At the PBEsol (partly with r2SCAN force constants) + T-matrix and Boltzmann transport level, Znᵢ in zinc-blende AlP (F4̄3m, No. 216) (+2 charge state, 1 × 10²⁰ defects per cm³, excluding phonon scattering by free carriers) (remark: the same calculation in r2SCAN missed its lab check on dopants that give free carriers; the defect's scattering is probably a little low) shows a mean phonon-defect scattering rate at 1 THz (force-constant perturbation only) of 0.017 ns⁻¹, a mean phonon-defect scattering rate at 1.5 THz (force-constant perturbation only) of 0.14 ns⁻¹, a mean phonon-defect scattering rate at 2 THz (force-constant perturbation only) of 0.81 ns⁻¹, a mean phonon-defect scattering rate at 3 THz (force-constant perturbation only) of 33 ns⁻¹, a mean phonon-defect scattering rate at 4 THz (force-constant perturbation only) of 77 ns⁻¹ and a mean phonon-defect scattering rate at 6 THz (force-constant perturbation only) of 120 ns⁻¹.